[HSE06] Cu (space group Fm-3m), Be substituting for Cu, 6.25% Be: density of states within about 0.4 eV of the Fermi energy = 0.235 states/eV per atom
[r2SCAN+SOC] ScHf2Si2 (space group P4/mbm, No. 127), (100) slab, 14.0 Å film: density of states within about 0.2 eV of the Fermi energy = 0.963 states/eV per atom